Calculated properties

clean Si(100)-p(2×2) with buckled dimers, one impact of a neutral 25 eV Xe atom, impact along the surface normal, target point offset 0.1 Å from the highest Si, initial lateral distances 0.10 Å to top Si and 1.82 Å to subsurface Si (1.4 Å deep), substrate temperature 0 K, depths referenced to the highest host atom, positive inward by r²SCAN molecular dynamics (remark: one trajectory, not a mean) → potential energy change at 551.4 fs 9.63 eV, potential energy change at 593.4 fs 8.79 eV
bare (100) face of Al, one impact of a neutral 25 eV Ar atom, perpendicular impact on a slab at 0 K, lateral offsets of 1.06 and 1.96 Å from two uppermost Al atoms, depth positive below the highest host atom and negative above by r²SCAN molecular dynamics (remark: one trajectory, not a mean) → potential energy change at 36 fs 8.09 eV, potential energy change at 49.9 fs 12.09 eV, potential energy change at 131.7 fs 11.52 eV, potential energy change at 201.9 fs 8.37 eV, potential energy change at 229.1 fs 7.25 eV, potential energy change at 283.7 fs 6.47 eV
initially clean Ge(100)-p(2×2) (asymmetric dimers) with 12.5 F/nm² added, recoil ejection of GeF from the surface, single trajectory, E_recoil = 5.754 eV, GeF kicked collectively along the outward normal, 2 Ge–Ge + 2 Ge–F bonds to the surface, Ge depth 1.73 Å below the top atom, cell area 1.28 nm², 0 K by r²SCAN molecular dynamics → potential energy change at 147.75 fs 3.60 eV, potential energy change at 177.17 fs 3.92 eV
hydroxylated monoclinic HfO2(001), with 7.6 bridging OH per nm², then modified (added HCl: 7.6 per nm²), recoil ejection of HCl from the surface, 0.3624 eV recoil of HCl as a whole along the outward surface normal, no covalent bonds to the surface, Cl outermost, 1.06 nm² cell, 0 K, single trajectory by r²SCAN molecular dynamics → potential energy change at 38.8 fs 0.07 eV, potential energy change at 83.8 fs 0.16 eV, potential energy change at 139.3 fs 0.22 eV
Si0.5Ge0.5(100)-(2×1), with one H on each dimer atom, then modified (added HCl: 1.6 per nm²), recoil ejection of H from the surface, kick along the outward normal to the H atom, which has 1 H-Ge bond to the surface and lies 0.49 Å below the highest atom, 1.22 nm² cell at 0 K, one trajectory after a recoil of 3.315 eV by r²SCAN molecular dynamics → potential energy change at 2.26 fs 1.04 eV, potential energy change at 5.29 fs 2.31 eV, potential energy change at 9.86 fs 2.83 eV, potential energy change at 16.39 fs 3.04 eV
non-crystalline SiO2 with 2.1 O–Si(CH3)3 and 2.1 OH per nm², one impact of a neutral 25 eV Ar atom, target at 0 K, bombarded at normal incidence, line of incidence 1.65 Å from H (1.5 Å above the surface) and 0.92 Å from O (1.2 Å deep), depth zero at the highest host atom, negative on the vacuum side by r²SCAN molecular dynamics (remark: the total energy wasn't well conserved; one trajectory, not a mean; a learned potential made the glass) → potential energy change at 1.2 fs -0.02 eV, potential energy change at 7.1 fs 0.02 eV, potential energy change at 13 fs 0.29 eV, potential energy change at 19 fs 0.90 eV, potential energy change at 25 fs 1.35 eV, potential energy change at 31.1 fs 2.22 eV
H-modified TiN(100) (8.4 H nm⁻² added to the bare surface), recoil ejection of TiH from the surface, outward-normal kick to TiH (4× Ti-N, 1× Ti-H surface bonds, Ti at −2.78 Å relative to the highest atom), 0.71 nm² cell area, 0 K, one trajectory, 8.8 eV recoil by r²SCAN molecular dynamics → potential energy change at 8.8 fs 0.87 eV, potential energy change at 19.1 fs 2.44 eV, potential energy change at 29.49 fs 4.02 eV, potential energy change at 42.99 fs 5.52 eV, potential energy change at 60.99 fs 6.36 eV, potential energy change at 81.99 fs 7.09 eV
bare (110) face of Mo, one impact of a neutral 35 eV Ar atom, impact along the surface normal, target point offset 0.1 Å from the highest Mo, initial lateral distances 0.10 Å to top Mo and 1.47 Å to subsurface Mo (2.1 Å deep), substrate temperature 0 K, depths referenced to the highest host atom, positive inward by r²SCAN molecular dynamics (remark: one trajectory, not a mean) → potential energy change at 34.5 fs 4.89 eV, potential energy change at 44.6 fs 11.08 eV, potential energy change at 54.7 fs 10.62 eV, potential energy change at 64.8 fs 11.45 eV, potential energy change at 107.4 fs 19.36 eV, potential energy change at 695.7 fs 6.20 eV
OH-terminated a-Al2O3, reconstructed, with 3.6 F/nm² substituted for OH, recoil ejection of AlF from the surface, collective outward surface-normal recoil of 28.56 eV on AlF with its co-shared ligands, 4 Al-O and 1 F-Al substrate bonds, Al 2.39 Å below the highest atom, 1.11 nm² cell, 0 K, one trajectory by r²SCAN molecular dynamics (remark: a learned potential made the glass) → potential energy change at 4.98 fs 2.05 eV, potential energy change at 10.23 fs 4.95 eV, potential energy change at 14.8 fs 6.68 eV, potential energy change at 20.57 fs 8.34 eV, potential energy change at 27.42 fs 10.40 eV, potential energy change at 34.05 fs 12.81 eV